A15 V3Ir in Pm-3n | r²SCAN (remark: without LO-TO splitting) | ω_max(Γ) 343 cm^-1